Calculated properties

Calculations on a free-standing 0.74 nm diameter [10-10] nanowire of Ni2Al3 (space group P-3m1) (22 atoms per repeat, as Al14Ni8) with r²SCAN yield a fractional coordination loss 1 − ⟨Z⟩/Z_bulk of the ideal cut (neighbors within 2.91 Å) of 30 % and a proportion of under-coordinated atoms in the unrelaxed, as-cut geometry of 82 %.